CaFeOSe in Cmc21 was studied in r2SCAN meta-GGA, where its Vzz(O) equals 2.65 ×10²¹ V/m², its ηQ(O) equals 0.48, its size of the O NMR quadrupolar coupling CQ equals 1.64 MHz, its highest zero-field quadrupole resonance frequency of the O nuclei equals 0.472 MHz, its Vzz(Se) equals -3.84 ×10²¹ V/m² and its ηQ(Se) equals 0.14.
SrNpO₈Se₂ in #2 was studied in r2SCAN+U, where its Vzz(Sr) equals 5.78 ×10²¹ V/m², its ηQ(Sr) equals 0.88, its size of the Sr NMR quadrupolar coupling CQ equals 42.7 MHz and its highest zero-field quadrupole resonance frequency of the Sr nuclei equals 6.64 MHz.
Within r2SCAN meta-GGA, Mg8Pd2Sn3 in Cmmm is found to have a Vzz(Pd) of -1.91 ×10²¹ V/m², a ηQ(Pd) of 0.06, a size of the Pd NMR quadrupolar coupling CQ of 30.4 MHz and a highest zero-field quadrupole resonance frequency of the Pd nuclei of 9.12 MHz.
HgPbRb₂O₄ in #5 was studied in r2SCAN meta-GGA, where its Vzz(Pb) equals -47.3 ×10²¹ V/m² and its ηQ(Pb) equals 0.13.
FeVNb in #74 was studied in r2SCAN meta-GGA, where its Vzz(Nb) equals -0.97 ×10²¹ V/m², its ηQ(Nb) equals 0.77, its size of the Nb NMR quadrupolar coupling CQ equals 7.51 MHz, its highest zero-field quadrupole resonance frequency of the Nb nuclei equals 1.19 MHz, its Vzz(V) equals -1.03 ×10²¹ V/m² and its ηQ(V) equals 0.14.
Within r2SCAN+U, Ca2NiCoO6 in I4/m is found to have a Vzz(Ca) of -4.02 ×10²¹ V/m², a ηQ(Ca) of 0.00, a size of the Ca NMR quadrupolar coupling CQ of 3.96 MHz, a highest zero-field quadrupole resonance frequency of the Ca nuclei of 0.850 MHz, a Vzz(Ni) of 1.74 ×10²¹ V/m² and a ηQ(Ni) of 0.00.
AuPd₄Sr₂Ge₃ in #115 was studied in r2SCAN meta-GGA, where its Vzz(Sr) equals 0.97 ×10²¹ V/m², its ηQ(Sr) equals 0.25, its size of the Sr NMR quadrupolar coupling CQ equals 7.17 MHz and its highest zero-field quadrupole resonance frequency of the Sr nuclei equals 1.19 MHz.
Within r2SCAN meta-GGA, Pt9Cu2In in P4/mmm is found to have a Vzz(Cu) of -0.24 ×10²¹ V/m², a ηQ(Cu) of 0.00, a size of the Cu NMR quadrupolar coupling CQ of 1.25 MHz, a highest zero-field quadrupole resonance frequency of the Cu nuclei of 0.626 MHz, a Vzz(In) of 0.58 ×10²¹ V/m² and a ηQ(In) of 0.00.
CuPt₂Ir in #166 was studied in r2SCAN meta-GGA, where its Vzz(Cu) equals -2.48 ×10²¹ V/m², its ηQ(Cu) equals 0.00, its size of the Cu NMR quadrupolar coupling CQ equals 13.2 MHz and its highest zero-field quadrupole resonance frequency of the Cu nuclei equals 6.60 MHz.
Within r2SCAN meta-GGA, Os₂YSi₂ in #139 is found to have a Vzz(Y) of -9.34 ×10²¹ V/m², a ηQ(Y) of 0.00, a Vzz(Si) of 1.74 ×10²¹ V/m² and a ηQ(Si) of 0.00.
Within r2SCAN meta-GGA, NbTi₂Ge₂ in #127 is found to have a Vzz(Ti) of -1.83 ×10²¹ V/m², a ηQ(Ti) of 0.25, a size of the Ti NMR quadrupolar coupling CQ of 10.9 MHz, a highest zero-field quadrupole resonance frequency of the Ti nuclei of 2.33 MHz, a Vzz(Nb) of -1.33 ×10²¹ V/m² and a ηQ(Nb) of 0.00.
TaTi₅N₆ in #12 was studied in r2SCAN meta-GGA, where its Vzz(Ta) equals 0.67 ×10²¹ V/m², its ηQ(Ta) equals 0.48, its size of the Ta NMR quadrupolar coupling CQ equals 51.4 MHz and its highest zero-field quadrupole resonance frequency of the Ta nuclei equals 10.7 MHz.
V₃NaO₇ in #5 was studied in r2SCAN+U, where its Vzz(Na) equals 1.59 ×10²¹ V/m², its ηQ(Na) equals 0.54, its size of the Na NMR quadrupolar coupling CQ equals 4.01 MHz and its highest zero-field quadrupole resonance frequency of the Na nuclei equals 2.10 MHz.
Within r2SCAN meta-GGA, VSc₃O in #123 is found to have a Vzz(V) of 4.27 ×10²¹ V/m², a ηQ(V) of 0.00, a size of the V NMR quadrupolar coupling CQ of 5.37 MHz, a highest zero-field quadrupole resonance frequency of the V nuclei of 1.15 MHz, a Vzz(O) of -2.73 ×10²¹ V/m² and a ηQ(O) of 0.00.
Within r2SCAN meta-GGA, Co₂MoNb₂Ta in #42 is found to have a Vzz(Co) of -1.22 ×10²¹ V/m², a ηQ(Co) of 0.98, a size of the Co NMR quadrupolar coupling CQ of 12.4 MHz and a highest zero-field quadrupole resonance frequency of the Co nuclei of 2.39 MHz.
Within r2SCAN meta-GGA, Mo₂VSi₆ in #21 is found to have a Vzz(V) of -2.02 ×10²¹ V/m², a ηQ(V) of 0.32, a size of the V NMR quadrupolar coupling CQ of 2.54 MHz, a highest zero-field quadrupole resonance frequency of the V nuclei of 0.540 MHz, a Vzz(Mo) of -3.46 ×10²¹ V/m² and a ηQ(Mo) of 0.19.